Calculated properties

crystal  space group  system  theory  remark  A(¹¹⁹Sn) principal value (smallest in magnitude) [MHz]  ¹¹⁹Sn hyperfine A-tensor eigenvalue with the second-largest absolute value [MHz]  largest-magnitude ¹¹⁹Sn A-tensor principal component [MHz]
rutile SnO2  P42/mnm, no. 136  Co replacing Sn, charge 0, spin 1/2, about D2h symmetry, nucleus: Sn with 6 O at 2.06 to 2.07 Å, 5.85 Å from the atom with the most spin, mean of 4 alike  HSE06  the isotropic part lacks core polarization  -2.68  -2.71  -2.96